First-principles data

When Ba3 S2 Se4 Sr3 [C2] is calculated with r2SCAN, the average nearest-neighbor distance around Ba (CN = 6) is 3.240 Å and the average nearest-neighbor distance around Sr (CN = 6) is 3.153 Å. When Ba1 Ca2 S6 Sr3 [Cm] is calculated with r2SCAN, the average nearest-neighbor distance around Ba (CN = 6) is 3.111 Å and the average nearest-neighbor distance around Sr (CN = 6) is 3.020 Å. When Ba1 Ca1 S4 Sr2 [Cmmm] is calculated with r2SCAN, the average nearest-neighbor distance around Ba (CN = 6) is 3.139 Å. We ran r2SCAN on Ba2SrLaO4 [C2/m] and found that its average nearest-neighbor distance around Ba (CN = 6) is 2.794 Å and its average nearest-neighbor distance around Sr (CN = 6) is 2.593 Å. When BaSrMg4As4 [C2/m] is calculated with r2SCAN, the average nearest-neighbor distance around Ba (CN = 6) is 3.298 Å and the average nearest-neighbor distance around Sr (CN = 6) is 3.267 Å.